DFT results

## zinc-blende cadmium telluride (space group No. 216), complex formed by substitutional P on the Te site and substitutional In on the Cd site, 0 charge state, C_3v configuration
HSE06 at r2SCAN's lattice results
bond length P-In (at the defect, 64-site cell, one k-point): 2.519 Å